DFT results

MgSc$_{14}$Hf (P4/mmm, no. 123), neutral $\mathrm{V_{Sc}}$ (site 5 of 5), calculated in a cell of 32 atoms / HSE06 / DOS near E$_{F}$ (about ±0.4 eV) 1.193 states/eV per atom
Ca$_{2}$Pd$_{3}$AuSi$_{4}$ (P$\bar{4}$m2, no. 115), neutral $\mathrm{V_{Ca}}$, calculated in a cell of 40 atoms / HISS / DOS near E$_{F}$ (about ±0.4 eV) 0.378 states/eV per atom
Sr2Pt4Zn3In (P-4m2), neutral Sr-on-Pt antisite (site 1 of 3), 30-atom cell / HSE06 / DOS near E$_{F}$ (about ±0.4 eV) 0.335 states/eV per atom
Fe$_{2}$ZnAl (P4/mmm, no. 123) / HSE06 / DOS near E$_{F}$ (about ±0.4 eV) 0.331 states/eV per atom / spin polarization near the Fermi level -33.46 % / maximum site-projected spin moment 2.979 μB
ScHfPtPd (F$\bar{4}$3m, no. 216), neutral $\mathrm{Pt_{Hf}}$, calculated in a cell of 32 atoms / HSE06 / DOS near E$_{F}$ (about ±0.4 eV) 0.462 states/eV per atom
TiMo$_{2}$VS$_{8}$ (P3m1, no. 156), $\mathrm{Ta_{Mo}}$ (site 1 of 2), 1 in every 6 substituted / HSE06+D3(BJ) / DOS near E$_{F}$ (about ±0.4 eV) 0.133 states/eV per atom / spin polarization near the Fermi level 6.01 % / cell spin magnetic moment 3.002 μB / maximum site-projected spin moment 1.110 μB
VNi (Pnma), Au substituting for Ni (11-fold site), 1 in 16 / MS0 / DOS near E$_{F}$ (about ±0.4 eV) 0.943 states/eV per atom
PtAuGa2 (P-3m1), Pd substituting for Au, 1 in 9 / r2SCAN+SOC / DOS near E$_{F}$ (about ±0.4 eV) 0.334 states/eV per atom
Pt$_{7}$Cu (Fm$\bar{3}$m, no. 225) / HSE06 / DOS near E$_{F}$ (about ±0.4 eV) 0.845 states/eV per atom
HfZrTaS$_{6}$ (P3m1, no. 156), $\mathrm{Nb_{Ta}}$, 1 in every 4 substituted / r2SCAN / DOS near E$_{F}$ (about ±0.4 eV) 0.267 states/eV per atom
Sc$_{2}$BiS (R$\bar{3}$m, no. 166), $\mathrm{W_{Bi}}$, 1 in every 7 substituted / OFR2 / DOS near E$_{F}$ (about ±0.4 eV) 0.619 states/eV per atom
Nb$_{6}$SnS$_{8}$ (P$\bar{3}$, no. 147), $\mathrm{Se_{S}}$ (4-fold site), 1 in every 24 substituted / PBEsol / DOS near E$_{F}$ (about ±0.4 eV) 0.348 states/eV per atom
In$_{3}$GaN$_{2}$As$_{2}$ (Amm2, no. 38), neutral $\mathrm{V_{In}}$ (site 1 of 2), calculated in a cell of 32 atoms / r2SCAN+SOC / DOS near E$_{F}$ (about ±0.4 eV) 0.279 states/eV per atom
L12 UAl$_{3}$, $\mathrm{In_{Al}}$, 1 in every 24 substituted / HSE06 (remark: not the ground state) / DOS near E$_{F}$ (about ±0.4 eV) 0.388 states/eV per atom / spin polarization near the Fermi level 12.30 % / cell spin magnetic moment 24.33 μB / maximum site-projected spin moment 2.439 μB
LaZrNi$_{4}$Ga$_{2}$ (P$\bar{6}$m2, no. 187), $\mathrm{Fe_{Ni}}$ (10-fold site), x_Fe = 25% / r2SCAN / DOS near E$_{F}$ (about ±0.4 eV) 0.709 states/eV per atom / spin polarization near the Fermi level -8.75 % / cell spin magnetic moment 3.428 μB / maximum site-projected spin moment 2.846 μB
Hf$_{6}$PdIn$_{2}$ (P$\bar{6}$2m, no. 189), $\mathrm{Cd_{In}}$, 1 in every 6 substituted / BEEF-vdW / DOS near E$_{F}$ (about ±0.4 eV) 1.006 states/eV per atom
Ca$_{2}$Ag$_{4}$Al$_{5}$ (Fmmm, no. 69), neutral $\mathrm{Ca_{i}}$, calculated in a cell of 33 atoms / vdW-DF2 / DOS near E$_{F}$ (about ±0.4 eV) 0.365 states/eV per atom
AuCu$_{5}$Sn$_{4}$Bi$_{2}$ (P3m1, no. 156), $\mathrm{Si_{Bi}}$ (next to 6 Cu), 1 in every 6 substituted / optPBE-vdW / DOS near E$_{F}$ (about ±0.4 eV) 0.412 states/eV per atom
SnSi$_{3}$C (R3m, no. 160) / vdW-DF2 / DOS near E$_{F}$ (about ±0.4 eV) 0.128 states/eV per atom
Zr6NiSi5 (C2/m), close pair / HISS / DOS near E$_{F}$ (about ±0.4 eV) 0.428 states/eV per atom
La4SbP2Se (P2/m) / HSE06 / DOS near E$_{F}$ (about ±0.4 eV) 0.260 states/eV per atom
CrMoF$_{6}$ (R$\bar{3}$, no. 148) / PBEsol / DOS near E$_{F}$ (about ±0.4 eV) 0.119 states/eV per atom / spin polarization near the Fermi level 95.35 % / maximum site-projected spin moment 2.699 μB
ZrIrSn (P$\bar{6}$2c, no. 190), $\mathrm{Cd_{Sn}}$, 1 in every 12 substituted / r2SCAN-L / DOS near E$_{F}$ (about ±0.4 eV) 0.410 states/eV per atom
Zr$_{2}$Ta$_{2}$WC$_{5}$ (C2/m, no. 12), neutral $\mathrm{V_{Zr}}$, calculated in a cell of 30 atoms / HSE12s / DOS near E$_{F}$ (about ±0.4 eV) 0.240 states/eV per atom